Calculated properties

Q: What does rev-vdW-DF2 give for MoVC2 (No. 194)?
A: The density of states N(E) averaged over approximately EF ± 0.2 eV is 0.748 states/eV per atom.

Q: What does GAM give for CuSbN2 (No. 122)?
A: The K0 is 103 GPa.

Task: estimate the r²SCAN result for BaSrZn3O5 (No. 38) (remark: without LO-TO splitting).
Answer: highest phonon wavenumber at q = 0 (without LO–TO splitting) 623 1/cm

Q: What does PET-OMAD-S (machine-learned potential) give for Ba2Pt2SnSbGe4 (No. 38)?
A: The K0 is 75 GPa.